DFT results

compound	symmetry	functional	remark	mixing energy relative to LaCdGa2Al4 and LaCdIn2Al4 in the P4/mmm structure [meV/atom]
tetragonal Al4GaInCdLa	P4mm	PBEsol	doubtful: the cell and its end members may not have kept one structure	3.136